C-doped Ir Σ5 (210)[001] symmetric tilt grain boundary (fcc), one solute atom per 0.83 nm²; r2SCAN (remark: only its sign was checked against measurements; the fracture surfaces are metastable); Rice-Wang embrittlement energy per solute atom, signed negative for embrittlers and positive for cohesion enhancers, solute at its lowest-energy site on either fracture surface: -1.29 eV; ΔW_sep (solute at its lowest-energy fracture-surface site): -0.25 J/m^2
B at the coincidence interface between Rh(111) and bcc Ta(110), one solute atom per 0.75 nm², matched at 6:5 surface cells, rotated by 19.5°, Ta strained by -0.4% and -2.4%; RPBE (remark: the same calculation in r2SCAN missed its lab check; an idealized interface, with no sites tried inside the Ta; the conductor would break within itself first); change in ideal work of separation per segregant atom, Rice-Wang thermodynamic model, segregant on the Rh fracture surface (negative if embrittling): -0.01 eV
C segregated to the Rh(111)/Ru(0001) coherent interface, one solute atom per 0.75 nm², matched at 1:1 surface cells, rotated by 0°, Ru strained by -0.6% and -0.6%; RPBE (remark: the same calculation in r2SCAN missed its lab check; an idealized interface, with no sites tried inside the Ru; the conductor would break within itself first); change in ideal work of separation per segregant atom, Rice-Wang thermodynamic model, segregant on the Rh fracture surface (negative if embrittling): -0.55 eV
Cl substituting for Co at the Σ9 (221)[1-10] symmetric tilt grain boundary in fluorite CoSi2, one solute atom per 1.27 nm²; r2SCAN (remark: not checked against measurements); Rice-Wang embrittlement energy per solute atom, signed negative for embrittlers and positive for cohesion enhancers, solute at its lowest-energy site on either fracture surface: -4.33 eV; ΔW_sep (solute at its lowest-energy fracture-surface site): -0.55 J/m^2; E(solute at its most stable site on either fracture surface) − E(solute substituted in bulk CoSi2): -4.47 eV
interstitial B at the Σ9 (221)[1-10] symmetric tilt grain boundary in CsCl-type RuAl, one solute atom per 0.80 nm²; PBEsol (remark: not checked against measurements); Rice-Wang embrittlement energy per solute atom, signed negative for embrittlers and positive for cohesion enhancers, solute at its lowest-energy site on either fracture surface: -0.32 eV
Cu-site Cl at the symmetric tilt grain boundary with (101) boundary plane and [010] tilt axis in θ-CuAl2, one solute atom per 0.92 nm²; r2SCAN (remark: not checked against measurements; a lower structure of the clean boundary exists); Rice-Wang embrittlement energy per solute atom, signed negative for embrittlers and positive for cohesion enhancers, solute at its lowest-energy site on either fracture surface: -2.85 eV; ΔW_sep (solute at its lowest-energy fracture-surface site): -0.50 J/m^2; E(solute at its most stable site on either fracture surface) − E(solute substituted in bulk CuAl2): -4.06 eV
Ti-doped Cu Σ5 (310)[001] symmetric tilt grain boundary (fcc), one solute atom per 0.81 nm²; PBEsol (remark: only its sign in r2SCAN was checked against measurements); Rice-Wang embrittlement energy per solute atom, signed negative for embrittlers and positive for cohesion enhancers, solute at its lowest-energy site on either fracture surface: 0.60 eV
oxygen at the coincidence-lattice interface between Mo(110) and the Si-terminated (111) face of cubic 3C-SiC, one solute atom per 0.84 nm², matched at 6:5 surface cells, rotated by 19.5°, SiC strained by 2.3% and 0.2%; RPBE (remark: the same calculation in r2SCAN missed its lab check; an idealized interface, with no sites tried inside the SiC); change in ideal work of separation per segregant atom, Rice-Wang thermodynamic model, segregant on the Mo fracture surface (negative if embrittling): -2.08 eV
W solute at the (10-13)[1-210] symmetrical tilt grain boundary in hcp Ru, one solute atom per 0.67 nm²; r2SCAN (remark: only its sign was checked against measurements; the host has moments that may be an artifact); Rice-Wang change in work of separation per solute atom, solute left in its as-cleaved position (negative if embrittling): 0.57 eV; areal change in separation energy caused by the solute, with no solute rearrangement to other sites on the fracture surface: 0.14 J/m^2
P at the Σ7 (321)[-111] symmetric tilt grain boundary in fcc Rh, one solute atom per 0.81 nm²; RPBE (remark: only its sign in r2SCAN was checked against measurements); Rice-Wang embrittlement energy per solute atom, signed negative for embrittlers and positive for cohesion enhancers, solute at its lowest-energy site on either fracture surface: -0.72 eV
S substituting for Al at the coincidence interface of Al-terminated θ-CuAl2(001) with TiN(001), one solute atom per 0.72 nm², matched at 1:4 surface cells, rotated by 0°, TiN strained by 0.3% and 0.3%; PBEsol (remark: the same calculation in r2SCAN missed its lab check; an idealized interface, with no sites tried inside the TiN); Rice-Wang change in work of separation per solute atom, solute on the TiN fracture surface (negative if embrittling): 0.21 eV
Ta located at the Σ7 (321)[-111] symmetrical tilt grain boundary in body-centred cubic Mo, one solute atom per 0.93 nm²; RPBE (remark: only its sign in r2SCAN was checked against measurements); Rice-Wang change in work of separation per solute atom, solute left in its as-cleaved position (negative if embrittling): 0.23 eV